Calculated properties

Ge2Ni [Fm-3m] | SevenNet-0 (machine-learned potential) | atomic volume: 15.8 Å³/atom
CsO2Sc [R-3m] | HISS | atomic volume: 15.9 Å³/atom
Fe3Hf4Mn [P4/mmm] | MACE-MPA-0 (machine-learned potential) | atomic volume: 15.5 Å³/atom
S4VZn2 [I-4] | DFT-PBEsol | atomic volume: 20.2 Å³/atom
Mo4Ir2PtAg [Pmm2] | DFT-PBEsol | atomic volume: 14.8 Å³/atom
Ba6GeO2Sn [Pmma], 2 + 2 superlattice | SOGGA | atomic volume: 30.2 Å³/atom
CMo2 [P-3m1] | PET-MAD-S 1.6 (machine-learned potential) | atomic volume: 12.6 Å³/atom
Ca2N3P [Cmc2_1] | DFT-r2SCAN | atomic volume: 13.8 Å³/atom
Al2SbAs [P-6m2], 1 + 1 superlattice | OFR2 | atomic volume: 20.5 Å³/atom
AlCr4Fe2Ga [Pmmn], 2 + 2 superlattice | SevenNet-0 (machine-learned potential) | atomic volume: 11.7 Å³/atom
YLu [P-6m2], 3 + 3 superlattice | DFT-r2SCAN | atomic volume: 31.2 Å³/atom
CHfNbS [P-6m2] | DFT-r2SCAN | atomic volume: 14.2 Å³/atom